Computed values

* polar o-phase of ZrO2 (Pca2_1) with Si substituting 6.25% of the cations and 3.12% of the O sites left vacant without charge compensation, fully relaxed (zero stress), one Zr30Si2O62 SQS realization, single ferroelectric domain, Voigt axes 1 ∥ long lattice vector and 3 ∥ P counted from fluorite: GGA-PBEsol (remark: not checked against measurements) e33 piezoelectric coefficient -1.26 C m⁻², e31 piezoelectric coefficient -1.06 C m⁻², e32 piezoelectric coefficient -1.09 C m⁻², e15 piezoelectric coefficient -0.12 C m⁻², e24 piezoelectric coefficient 0.77 C m⁻²
* wurtzite-type AlN with beryllium substituted on 8.33% and tin on 8.33% of the cation sites, zero pressure, one Al40Be4Sn4N48 SQS, single-domain state: GGA-PBEsol (remark: not checked against measurements) e33 piezoelectric coefficient 1.67 C m⁻², e31 piezoelectric coefficient -0.64 C m⁻², e15 piezoelectric coefficient -0.34 C m⁻², clamped-film piezoelectric coefficient e31,f -1.18 C m⁻²
* polar orthorhombic ZrO2 (space group Pca2_1) with 6.25% of the cations replaced by Nb and 3.12% of the anions replaced by N, fully relaxed (zero stress), one Zr30Nb2O62N2 SQS realization, single ferroelectric domain, Voigt axes 1 ∥ long lattice vector and 3 ∥ P counted from fluorite: HSE (remark: not checked against measurements) e33 piezoelectric coefficient -1.52 C m⁻², e31 piezoelectric coefficient -2.55 C m⁻², e32 piezoelectric coefficient -2.13 C m⁻², e15 piezoelectric coefficient -0.43 C m⁻², e24 piezoelectric coefficient 0.74 C m⁻²
* wurtzite Al0.75Sc0.25N carrying Ti on the cation sublattice at 8.33% site occupancy and C on the anion sublattice at 8.33% site occupancy, zero pressure, one Al32Sc12Ti4C4N44 SQS, single-domain state: GGA-PBEsol (remark: not checked against measurements) e33 piezoelectric coefficient 2.81 C m⁻², e31 piezoelectric coefficient -0.75 C m⁻², e15 piezoelectric coefficient -0.21 C m⁻², clamped-film piezoelectric coefficient e31,f -2.66 C m⁻²